Computed values

* Ga$_{4}$Rh$_{5}$Mo (110) in P4/mmm, No. 123, 8.1 Å film: HSE06 calculated VBM–CBM gap 0.0 eV
* Th$_{2}$S$_{2}$SeH$_{2}$ in R-3m, No. 166, sheet, 2 layers: r²SCAN+rVV10 calculated VBM–CBM gap 3.0 eV
* Nb$_{2}$Ti$_{5}$ (001) in C2/c, No. 15, 13.4 Å film: HSE06 calculated VBM–CBM gap 0.0 eV
* Cd$_{3}$Mg$_{2}$S$_{4}$Se (100) in Imm2, No. 44, 8.2 Å film: HSE03 calculated VBM–CBM gap 2.9 eV